near-interface V_Si at SiO2/4H-SiC(11-20), in 4H-SiC, 3.8 Å from interface 1, site coordinated by 4 C by HISS (remark: one site in one model; the defect moves or rebonds away from this site; the same calculation in HSE06 missed its lab check) => transition level above valence band of 4H-SiC (+2/+1) 1.29 eV, transition level above valence band of 4H-SiC (+1/0) 2.35 eV, transition level above valence band of 4H-SiC (0/-1) 2.15 eV